{"compound": "BaMnGaF7", "space_group": "C2/c", "method": "HSE06", "optical permittivity ε_opt": 2.31, "index of refraction (n)": 1.52, "double refraction": 0.007, "below-bandgap Fresnel reflectance": 0.042, "optical polarizability [Å³ per formula unit]": 9.65}
{"compound": "Y4MnSe7", "space_group": "Cm", "method": "r2SCAN+rVV10 and HSE06", "optical permittivity ε_opt": 7.32, "vibrational part of the static dielectric constant": 20.3, "index of refraction (n)": 2.71, "double refraction": 0.077, "below-bandgap Fresnel reflectance": 0.212, "optical polarizability [Å³ per formula unit]": 48.1}